Simulation summary

Within r2SCAN+rVV10, the reaction O-SiMe3* + Ti(OiPr)4 → O-Ti(OiPr)3* + SiMe3(OiPr) (inhibitor's displacement; following O-H* + SiMe3(NMe2) → O-SiMe3* + HNMe2; the grafted Si is bonded to one O of the surface) on α-cristobalite SiO2(101) with 4.9 Q3 silanols (single Si-OH) per nm² (1.63 nm² cell) is found to have a bond distance of the new Ti-O bond in the product state of 1.83 Å.
The reaction O-H* + Ti(NMe2)4 → O-Ti(NMe2)3* + HNMe2 (first ligand exchange) on hydroxylated (111) surface of bixbyite-type In2O3, bearing 3.4 bridging OH groups per square nanometre (1.78 nm² cell) was studied in r2SCAN+rVV10 (remark: other bonds change too), where its bond distance of the new Ti-O bond in the product state equals 1.73 Å.
Within r2SCAN+rVV10, the reaction O-H* + Ti(OEt)4 → O-Ti(OEt)3* + EtOH (first ligand exchange) on (0001) surface of α-Al2O3, hydroxylated with 15.3 bridging OH per nm² (1.37 nm² cell) is found to have a final-state Ti–O bond length (new bond) of 1.82 Å.